Calculated properties

tetragonal Y2RuIr3Ge4 (P-4m2, #115) by r2SCAN → formation energy -0.80 eV per atom
HfPdSi (P-62m) by r2SCAN → calculated band gap 0.00 eV
trigonal Nb3V4Sn2 (P-3m1, #164) by r2SCAN → log moment slope with log volume 1.98, hydrostatic bulk modulus 144 GPa
orthorhombic Rb2Ga2P2S9 (Pmn21, #31) by r²SCAN+rVV10 → distance to the next valence band 0.00 eV
rhombohedral Hf3V8In (R3m, #160) by r2SCAN → shear modulus 47.5 GPa, Young's modulus 125 GPa, Poisson ratio 0.31, density 8.81 g/cm³, hydrostatic bulk modulus 112 GPa, universal anisotropy index 0.03
hexagonal TiNbSnC (P63mc, #186) by r2SCAN → quadrupole coupling size (Nb) 19.3 MHz, highest NQR line (Nb) 3.21 MHz, field gradient Vzz (Sn) -27.8 ×10²¹ V/m², field gradient's asymmetry (Sn) 0.00, field gradient Vzz (C) 0.10 ×10²¹ V/m², field gradient's asymmetry (C) 0.00
rhombohedral Cs2LiAl3F12 (R-3m, #166) by r2SCAN → hole mass (in the ab plane) 14 m_e, hole mass (along c) 10 m_e
cubic Rb4YNp3O12 (Im-3m, #229) by r2SCAN → effective density of valence states at 300 K 4.6e+20 per cm³, distance to the next valence band of its spin 0.42 eV, distance to the valence top of the other spin 1.26 eV
Mg2Ru5GaP2 (P4/mbm) by r2SCAN → mean interband ε2 from 800 to 2500 nm 21
orthorhombic MgNi2Bi4 (Cmcm, #63) by r²SCAN+rVV10 → mean Bader charge (Mg) 1.53 e, mean Bader charge (Ni) -0.55 e, mean Bader charge (Bi) -0.11 e
rhombohedral Sc2BiS (R3m, #160) by r2SCAN → electrons per atom (filled shells, Sc 3d) 2.0, band centre from the Fermi level (filled shells, Sc 3d) -2.35 eV, electrons per atom (filled shells, Bi 6s) 1.7, band centre from the Fermi level (filled shells, Bi 6s) -10.95 eV, electrons per atom (filled shells, Bi 6p) 3.8, band centre from the Fermi level (filled shells, Bi 6p) -2.44 eV
cubic Tl2CuRhF6 (Fm-3m, #225) by r2SCAN → formation energy -1.80 eV per atom
Rh5Pd2Pt5 (C2/m) by r2SCAN → magnetisation 0.45 T, spin polarisation at Fermi level 17 %
monoclinic dioxygen monofluoride (O2F) (Cm, #8) by r²SCAN+rVV10 → electron density of states mass 6.5 m_e, effective density of conduction states at 300 K 4.2e+20 per cm³, distance to the next conduction band of its spin 0.39 eV, hole mass 11 m_e, hole density of states mass 20 m_e, effective density of valence states at 300 K 2.2e+21 per cm³
orthorhombic CsRuOsO6 (Imma, #74) by r2SCAN → states at the Fermi level per eV per atom of its element (Ru 4d) 0.33, states at the Fermi level per eV per atom of its element (Os 5d) 0.64, states at the Fermi level per eV per atom of its element (O 2p) 0.16
monoclinic AgCo(SeO4)2 (C2/m, #12) by r²SCAN+U → gap slope with pressure 20.7 meV/GPa, calculated gap slope with log volume -1.08 eV, log moment slope with log volume 0.00, hydrostatic bulk modulus 52.3 GPa